Computed values

Compound  System  Method  Remark  Quadrupole coupling C_Q of ⁶⁷Zn [MHz]
InGaZnO4 (amorphous, quench rate = 3 K/ps)  Zn atom (bonded to 4 O; 1.78 Å from the defect) at an O vacancy (charge 0; the missing O was bonded to 1 In, 1 Ga and 1 Zn; nearest metals Ga at 1.5 Å, Zn at 1.8 Å, In at 1.8 Å, In at 3.4 Å and Zn at 3.4 Å)  HSE06 on r2SCAN geometries  such values missed their lab check; a learned potential made the glass  -13.8